Compound, Space group, Case, Theory, Remark, Phonon resistivity ρ_ph perpendicular to c at room temperature [uOhm cm], Phonon-limited electrical resistivity ρ_c at room temperature [uOhm cm], e-ph coupling constant, Electron mean free path at room temperature [nm]
TiTaCN, P3m1, on the lattice of ZrTaCN, r2SCAN, -, 62.88, 38.82, 0.525, 5.050
B11 TiAg, -, under biaxial strain of +3% in the (001) plane, PBEsol, doubtful, 8.711, 17.90, 0.133, 20.10
Zr2CN, P4/mmm, -, PBEsol, -, 13.99, 12.17, 0.450, 9.156
Ti2Li, I4/mmm, -, PBEsol, -, 26.81, 26.25, 0.301, 6.581